DFT results

When the C-vacancy pair (C(Si)–v(Si)) in Si-I (charge -1, spin 1/2, about Cs symmetry, nucleus: Si with 4 Si at 2.34 to 2.38 Å, 5.91 Å from the atom with the most spin, mean of 2 alike) is calculated with DD-PBE0 on HSE06 geometries, the spin density integrated over the atom's Voronoi cell is 0.025 electrons. We ran DD-PBE0 on HSE06 geometries on F on C's site in 4H-SiC (space group P63mc) (4H polytype, charge 0, spin 1/2, on the quasi-cubic site of C, about Cs symmetry, nucleus: Si with 4 C at 1.88 to 1.89 Å, 4.93 Å from the atom with the most spin, mean of 2 alike) and found that its spin density integrated over the atom's Voronoi cell is 0.008 electrons. We ran DD-PBE0 on HSE06 geometries on C on O's site next to Si on Hf's site in monoclinic HfO2 (space group P21/c) (charge +3, spin 1/2, on the O site with 3 Hf at a mean 2.08 Å, about C1 symmetry, nucleus: Hf with 6 O at 2.02 to 2.23 Å and 1 C at 2.71 Å, 2.71 Å from the atom with the most spin) and found that its spin density integrated over the atom's Voronoi cell is 0.065 electrons. When Cr on Si's site in beta-Si3N4 (space group P63/m) (charge 0, spin 1, about Cs symmetry, nucleus: Si with 4 N at 1.73 to 1.74 Å, 3.12 Å from the atom with the most spin, mean of 2 alike) is calculated with HSE06 hybrid DFT, the spin density integrated over the atom's Voronoi cell is 0.007 electrons, the s-orbital spin population in the atom's PAW sphere is 0.002 electrons, the p contribution to the site's PAW-sphere spin magnetisation is 0.004 electrons and the d contribution to the site's PAW-sphere spin magnetisation is 0.001 electrons. When the vacancy-H pair (v(O)–Hᵢ) in low quartz (SiO₂) (charge 0, spin 1/2, about C1 symmetry, nucleus: Si with 3 O at 1.62 to 1.64 Å, with the most spin) is calculated with PBEsol on HSE06 geometries (remark: this charge is never the stable one), the spin density integrated over the atom's Voronoi cell is 0.596 electrons.